{"formula": "β-Si3N4(0001) with 6.0 NH2/nm² and 6.0 NH/nm²", "case": "those unreacted N-H bonds that were held in place (21 per cell) around the step N-H* + Mo(NtBu)2(NMe2)2 → N-Mo(NtBu)2(NMe2)* + HNMe2, cell area 1.5 nm²", "xc": "finite-field PBEsol", "remark": "not checked against measurements; the product may have lower forms; each bond is taken as a local mode", "combined infrared band strength of their stretches following the step, for polarisation normal to the surface [km/mol]": 183}
{"formula": "H-terminated Si(100)-(2×1) (one H per dimer atom)", "case": "those unreacted Si-H bonds that were held in place (6 per cell) around the step Si-H* + MoO2Cl2 → Si-MoO2Cl* + HCl, cell area 1.2 nm²", "xc": "finite-field PBEsol", "remark": "not checked against measurements; another conformer than in r2SCAN+rVV10; each bond is taken as a local mode", "integrated molar absorption coefficient summed over their IR stretching bands (before the step, field normal to the surface) [km/mol]": 82}